With r2SCAN+rVV10, we obtain for tetragonal SnTiO3 a ΔEf of -2.52 eV atom⁻¹.

With hybrid DFT (HSE06), we obtain for TiAl3ZnN5 in P3m1, no. 156 a computed lowest direct bandgap of 2.61 eV and a theoretical density of 4.20 g/cm^3.

Calculations on MoO3·H2O in Cm, no. 8 with r2SCAN+U+rVV10 yield a volume per atom of 10.7 Å3/atom.

With r2SCAN+rVV10, we obtain for AgRbBr2 in Cmcm, no. 63 a theoretical density of 4.79 g/cm^3 and a cohesive energy of 2.95 eV atom⁻¹.

With DFT (PBE), we obtain for Ti2ON in P4/mmm, no. 123 a bulk modulus K of 251 GPa.

Calculations on Ca2Rh3Al in P63/mmc (no spin) with DFT (r2SCAN) yield a ΔEf of -0.63 eV atom⁻¹.

Calculations on cesium strontium trifluoride in P4/mbm, no. 127 with hybrid DFT (HSE06) yield a computed bandgap of 8.44 eV.

With DFT (r2SCAN), we obtain for Zn2AuPd2Sr in Cmmm, no. 65 a volume per atom of 18.8 Å3/atom.